First-principles data

Crystal	Symmetry	Case	Functional	Remark	Result
Pca2₁ Hf<sub>0.5</sub>Zr<sub>0.5</sub>O<sub>2</sub> with 6.25% Ti on the cation sites	-	on a (001) polar-phase template at +2% epitaxial strain, in its own energetically favored orientation, one Hf<sub>15</sub>Zr<sub>15</sub>Ti<sub>2</sub>O<sub>64</sub> quasirandom configuration	HSE06 on r2SCAN+rVV10 geometries	not checked against measurements	energy relative to the polar Pca21 film -11.6 meV per formula unit
first transition state in the aqueous cleavage of the Si-O bond of SiF3-OSiF3 (a cluster model of SiO2) by acid hydrolysis with H3O⁺	-	3 further explicit waters, etchant at 1 mol/L, associative path; at this point: Si-O forms and H transfer	B3LYP-D4/C-PCM	the vibrations don't confirm a saddle	Si-O distance (bond to the leaving group) 1.608 Å; Si-O distance (forming bond) 2.369 Å; angle between the forming bond and the bond to the leaving group 79 degrees
the aqueous reaction H2O + Si(OH)3(OAl(OH)2(H2O)) → Si(OH)4 + Al(OH)3(H2O)	-	undissociated molecules at 1 mol/L in pure water, no explicit solvent	ωB97M-V/C-PCM//B3LYP-D4	checked against only a few measurements	Gibbs energy of reaction at 25 °C 22.9 kJ/mol
adsorbate-free Cu(111)	-	C atom (in C5H5Mg; bonded to H, 2 C and Mg; one of 5 alike) of reacted MgCp2 (split into C5H5Mg (on Cu) and C5H5 (on Cu)), coverage 1.14 × 10¹⁴ cm⁻²	RPBE ΔSCF on r2SCAN+rVV10 geometries	not checked against measurements; other products may be lower; a charge-transfer final state, so the main line may lie higher	core-level C 1s binding-energy shift (relative to C bonded to H, 2 C and Mg in gaseous MgCp2, after adding the adsorbate-free surface's work function) -0.73 eV
adsorbate-free NiO(100)	-	etch step *Ni + *OH + HCl(g) → *Ni-Cl + H2O(g) (HCl turning OH into H2O; once the site has reacted with 1 HCl), A = 1.38 nm² per surface cell	transition-state theory on RPBE//r2SCAN+rVV10	not checked against measurements; a barrierless path may exist; no Hubbard U	log10 of the rate of crossing the barrier in s⁻¹ (from the gas at 1 Torr, per free site, 25 °C) -3.7; log10 of the rate of crossing the barrier in s⁻¹ (from the gas at 1 Torr, per free site, 250 °C) -0.9; log10 of the rate of crossing the barrier in s⁻¹ (from the gas at 1 Torr, per free site, 600 °C) 0.7
4H-SiC	-	Zn-for-Si substitution, 4H phase, Si h-site, charge q = 0, 2 unpaired spins, defect density 1e20 cm⁻³, isotropic average	HSE06 (partly with r2SCAN force constants) + T-matrix and Boltzmann transport	the same calculation in r2SCAN missed its lab check; leaves out scattering by the defect's spin or reorientation; rough, as its electronic state depends on the k-points	lattice thermal conductivity at 300 K (with only the defect's mass change) 265 W/(m K); lattice thermal conductivity at 300 K (with only the defect's force-constant change) 208 W/(m K)
TiSi<sub>2</sub>	Fddd	isolated [010] nanowire with a diameter of 0.44 nm, made, axes chosen so that a < b < c, 9-atom Ti<sub>3</sub>Si<sub>6</sub> repeat unit	PBEsol on rescaled r2SCAN geometries	partly reconstructed from the ideal cut	density of states at the Fermi level (broadened, with the Fermi level inside its gap) 0.0118 states/(eV atom)
methylated amorphous SiO<sub>2</sub> with 2.8 × 10¹⁴ Si-CH<sub>3</sub>/cm² and 1.4 × 10¹⁴ OH/cm² (SiOCH model)	-	MoOF4 adsorbed, slab cell with a surface area of 1.45 nm²	ωB97M-V//r2SCAN+rVV10	not checked against measurements; one patch of a glass that a learned potential made; the slab may have a lower form	molecular adsorption energy (negative if bound) -0.90 eV
electron-impact ion-pair formation from gas-phase SO<sub>3</sub> giving SO<sub>2</sub>⁺ and O⁻	-	-	r2SCAN-D4//ωB97X-D3(BJ)	not checked against measurements	thermochemical threshold energy at 0 K 14.25 eV
gas-phase DI process e⁻ + Pd(OH)<sub>2</sub> → 2e⁻ + Pd(OH)⁺ + OH	-	-	r2SCAN-D4//ωB97X-D3(BJ)	not checked against measurements	thermochemical threshold energy at 0 K 11.62 eV
a free-standing (111) film of 3 cation layers cut from monoclinic (P21/c) Hf0.5Zr0.5O2	-	Hf and Zr in alternate planes, in-plane lattice relaxed, with areas as cut, bare	r2SCAN+rVV10	this method missed its lab check	change from the bulk in the spacing between cation layers 1 and 2 (counted from the surface, mean of both faces) 1.6 %
amorphous Al2O3 on amorphous InGa3Zn2O8	-	O atom (bonded to 2 Al at 1.70 to 1.81 Å with an angle of 156°; 4.7 Å from the defect's centre; 3.7 Å into the amorphous Al2O3 from the interface) at an O vacancy (charge 0; 5.2 Å into the amorphous Al2O3 from the interface) in a stack	PBEsol ΔSCF on HSE06 geometries	atoms' shifts narrowly missed their lab check; one small model of the interface	core-level O 1s binding-energy shift (relative to the same atom without the defect) 0.00 eV; initial-state part of the O 1s shift (relative to the same atom without the defect) 0.05 eV; final-state (screening) part of the O 1s shift (relative to the same atom without the defect) -0.05 eV